First-principles data

* B-Ta2O5, (001) facet, 8.0 Å thick film: PBEsol ionization potential 8.35 eV
* diamond cubic Sn, (111) facet, 7.5-Å-thick slab passivated with hydrogen: PBEsol ionization potential 4.67 eV
* ordered Mg0.2Cd0.2Zn0.6Se (space group Imm2), (100) facet, 8.2 Å thick film: PBEsol ionization potential 5.74 eV
* CdCl2, Sb substituting for Cd in a sheet, 14.3% Sb: r2SCAN ionization potential 4.90 eV
* HfBaO2 (space group R3m), (11-20) facet, 5.5 Å thick film: PBE ionization potential 2.24 eV
* VCrO2Cl2 (space group Pmm2), sheet, 2 layers: LDA+U (remark: doubtful) ionization potential 6.38 eV
* Al3N2As (space group P3m1), (11-20) facet, 4.9 Å thick film: PBEsol ionization potential 4.66 eV
* ordered SnMg0.5Cd0.5O2, sheet: PBEsol (remark: doubtful) ionization potential 5.39 eV